Calculated properties

Within r²SCAN+D3(BJ), a 2D sheet of W2Se3Te (C2/m) (2 layers) is found to have a mean distance to the nearest neighbour of 2.562 Å, a height between the outermost atoms of 10.36 Å and a mean spacing of the layers of 6.952 Å.
Within DFT (PBE), the (100) face of Zn2MgS2Se (I-4m2) (8.0 Å film) is found to have a mean distance to the nearest neighbour of 2.354 Å, a distance between the film's outermost nuclei of 6.323 Å and a shortest distance between two atoms of 2.297 Å.
Within DFT (PBEsol), the (100) face of Ni2CeAs2 (I4/mmm) (8.0 Å film) is found to have a mean distance to the nearest neighbour of 2.425 Å, a distance between the film's outermost nuclei of 6.612 Å and a shortest distance between two atoms of 2.277 Å.
A (010) surface slab of TiSi (about 8 Å thick, with Nb for the outermost Ti) was studied in DFT (PBEsol), where its mean distance to the nearest neighbour equals 2.618 Å, its height between the outermost atoms equals 6.383 Å and its distance from a replaced site to the nearest atom of the rest of the film equals 2.619 Å.
The (100) surface of Al2GaAs3 (I-4m2) (4.0 Å film) was studied in DFT (PBEsol), where its mean distance to the nearest neighbour equals 2.404 Å, its distance between the film's outermost nuclei equals 3.176 Å and its shortest distance between two atoms equals 2.397 Å.
Within DFT (PBEsol), the (001) surface of LiFeO2 (I41/amd) (8.1 Å film) is found to have a mean distance to the nearest neighbour of 1.982 Å, a distance between the film's outermost nuclei of 6.393 Å and a shortest distance between two atoms of 1.968 Å.
The (11-20) surface of In3P2As (P3m1) (6.3 Å film) was studied in DFT (PBEsol), where its mean distance to the nearest neighbour equals 2.547 Å, its distance between the film's outermost nuclei equals 4.860 Å and its shortest distance between two atoms equals 2.512 Å.
Within DFT (PBE), the (100) face of ReVSi4 (C2/m) (3.9 Å film) is found to have a mean distance to the nearest neighbour of 2.516 Å, a distance between the film's outermost nuclei of 2.496 Å and a shortest distance between two atoms of 2.491 Å.
Within PBE+D3(BJ), a 2D sheet of BiSb3Se2Te4 (Pm) (1 layer) is found to have a mean distance to the nearest neighbour of 2.981 Å, a height between the outermost atoms of 7.152 Å, a lattice constant a of 4.189 Å and a lattice constant b of 7.266 Å.
Within DFT (PBE), the (11-20) face of GaAlSbBi (R3m) (9.0 Å film) is found to have a mean distance to the nearest neighbour of 2.712 Å, a distance between the film's outermost nuclei of 7.542 Å and a shortest distance between two atoms of 2.684 Å.
The (100) surface of Hg5Se2Te3 (C2) (10.3 Å film) was studied in DFT (PBE) (remark: doubtful: the cells may differ in a second way, such as a distortion that only some of them made, so their differences needn't come from the stated change), where its mean distance to the nearest neighbour equals 2.614 Å and its distance between the film's outermost nuclei equals 9.897 Å.
Within DFT (PBE), the (010) face of Al3YN4 (Cm) (6.6 Å film) is found to have a mean distance to the nearest neighbour of 1.887 Å, a distance between the film's outermost nuclei of 5.684 Å and a shortest distance between two atoms of 1.810 Å.
The (110) face of AlGaNi2 (Fm-3m) (8.1 Å film) was studied in r2SCAN meta-GGA, where its mean distance to the nearest neighbour equals 2.433 Å, its distance between the film's outermost nuclei equals 6.359 Å and its shortest distance between two atoms equals 2.386 Å.
Within DFT (PBEsol), the (311) face of fcc Cu (7.5 Å film) is found to have a mean distance to the nearest neighbour of 2.454 Å, a distance between the film's outermost nuclei of 6.238 Å and a shortest distance between two atoms of 2.441 Å.
The (11-20) face of MnSiSb2 (P3m1) (8.1 Å film) was studied in DFT (PBEsol), where its mean distance to the nearest neighbour equals 2.540 Å, its distance between the film's outermost nuclei equals 6.201 Å and its shortest distance between two atoms equals 2.402 Å.
The (100) face of arsenopyrite (FeAsS) (15.6 Å film) was studied in DFT-LDA (remark: doubtful), where its mean distance to the nearest neighbour equals 2.191 Å, its distance between the film's outermost nuclei equals 13.87 Å and its shortest distance between two atoms equals 2.089 Å.
The (100) face of W3Ti2 (C2/m) (6.4 Å film) was studied in DFT (PBEsol), where its mean distance to the nearest neighbour equals 2.585 Å, its distance between the film's outermost nuclei equals 4.807 Å and its shortest distance between two atoms equals 2.518 Å.
Within DFT (PBE), the (11-20) face of ilmenite-type ZnGeO3 (10.1 Å film) is found to have a mean distance to the nearest neighbour of 1.893 Å, a distance between the film's outermost nuclei of 9.780 Å and a shortest distance between two atoms of 1.774 Å.
Within DFT (PBEsol), the (110) face of chalcopyrite SnZnSb2 (4.4 Å film) is found to have a mean distance to the nearest neighbour of 2.655 Å, a distance between the film's outermost nuclei of 2.994 Å and a shortest distance between two atoms of 2.590 Å.
Within DFT (PBE), the (10-10) face of wurtzite GaAs (7.0 Å film) is found to have a mean distance to the nearest neighbour of 2.438 Å, a distance between the film's outermost nuclei of 5.235 Å and a shortest distance between two atoms of 2.399 Å.
Within DFT (PBEsol), the (001) surface of TiGe2O6 (C2) (5.8 Å film) is found to have a mean distance to the nearest neighbour of 1.721 Å, a distance between the film's outermost nuclei of 2.878 Å and a shortest distance between two atoms of 1.690 Å.
Within DFT (PBEsol), a (010) film of RuTe2 (about 13 Å thick, with Se for the outermost Te) is found to have a mean distance to the nearest neighbour of 2.553 Å, a height between the outermost atoms of 10.83 Å and a distance from a replaced site to the nearest atom of the rest of the film of 2.478 Å.
The (100) face of α-CdSO4 (9.9 Å film) was studied in DFT (PBE), where its mean distance to the nearest neighbour equals 1.620 Å, its distance between the film's outermost nuclei equals 8.954 Å and its shortest distance between two atoms equals 1.480 Å.
Within DFT (PBEsol), the (11-20) face of CuPt-ordered In2AsSb (8.9 Å film) is found to have a mean distance to the nearest neighbour of 2.675 Å, a distance between the film's outermost nuclei of 7.666 Å and a shortest distance between two atoms of 2.623 Å.
Within DFT (PBE), the (100) face of Al4Cu3 (C2/m) (8.8 Å film) is found to have a mean distance to the nearest neighbour of 2.588 Å, a distance between the film's outermost nuclei of 8.074 Å and a shortest distance between two atoms of 2.534 Å.
Within DFT (PBE), the (11-20) face of Cd2SSe (R-3m) (5.9 Å film) is found to have a mean distance to the nearest neighbour of 2.736 Å, a distance between the film's outermost nuclei of 4.041 Å and a shortest distance between two atoms of 2.691 Å.
Within DFT (PBEsol), the (11-20) face of BaSi2 (P6/mmm) (4.1 Å film) is found to have a mean distance to the nearest neighbour of 2.681 Å, a distance between the film's outermost nuclei of 2.461 Å and a shortest distance between two atoms of 2.284 Å.
A (100) surface slab of CoB (about 8 Å thick, with Ni for the outermost Co) was studied in DFT (PBE), where its mean distance to the nearest neighbour equals 1.927 Å, its height between the outermost atoms equals 6.778 Å and its distance from a replaced site to the nearest atom of the rest of the film equals 2.006 Å.
Within DFT (PBE), the (100) face of rutile HfO2 (12.1 Å film) is found to have a mean distance to the nearest neighbour of 2.037 Å, a distance between the film's outermost nuclei of 11.73 Å and a shortest distance between two atoms of 1.990 Å.
Within DFT (PBEsol), the (11-20) face of moncheite (PtTe2) (8.1 Å film) is found to have a mean distance to the nearest neighbour of 2.606 Å, a distance between the film's outermost nuclei of 6.050 Å and a shortest distance between two atoms of 2.582 Å.
The (100) face of Ni4As3Bi (Imm2) (3.7 Å film) was studied in DFT (PBEsol), where its mean distance to the nearest neighbour equals 2.313 Å, its distance between the film's outermost nuclei equals 2.546 Å and its shortest distance between two atoms equals 2.271 Å.
Within DFT (PBE), the (010) face of Cd4SSe3 (Cm) (4.3 Å film) is found to have a mean distance to the nearest neighbour of 2.546 Å, a distance between the film's outermost nuclei of 2.793 Å and a shortest distance between two atoms of 2.482 Å.